First-principles data

Crystal, Case, Functional, Remark, Result
glassy InGaZnO₄, "Ga atom (bonded to 4 O at 1.82 to 1.87 Å), no defects, quench #2", HSE06 on r2SCAN geometries, such values missed their lab check; a learned potential made the glass, ⁷¹Ga quadrupolar coupling constant C_Q 26.8 MHz
amorphous Ga2O3, "Ga atom (bonded to 4 O; to 5 O without the defect; 3.27 Å from the defect) at an O vacancy (charge +2; the missing O was bonded to 2 Ga; nearest metals Ga at 2.4 Å, Ga at 2.7 Å, Ga at 3.0 Å, Ga at 3.3 Å and Ga at 3.5 Å)", r2SCAN meta-GGA, "such values missed their lab check; a learned potential made the glass; the sign means little, as η is near 1", ⁷¹Ga quadrupolar coupling constant C_Q -21.0 MHz; quadrupolar asymmetry parameter ηQ 0.95